Simulation summary

Task: estimate the DFT (PBEsol) result for Mn(Ti) in InPd6Ti [P4/mmm] (1 in 4).
Answer: substitution energy E_sub 2.38 eV

Q: What does DFT (r2SCAN) give for Au substituting for Ge in rutile GeO2 [P42/mnm] (1 in 8) (remark: doubtful)?
A: The substitution energy E_sub is 7.01 eV.

Task: estimate the r2SCAN-L result for Fe substituting for Ni (next to 3 Ge and 3 Si) in Pt4Ni4Ge5Si3 [Cm] (1 in 8) (remark: doubtful: it includes the strain energy of another functional's geometry).
Answer: substitution energy E_sub 0.29 eV

Task: estimate the hybrid DFT (HSE06) result for O(P) (site 2 of 3) in Al5GaP6 [P31m] (1 in 18) (remark: doubtful: it includes the strain energy of another functional's geometry).
Answer: substitution energy E_sub -0.77 eV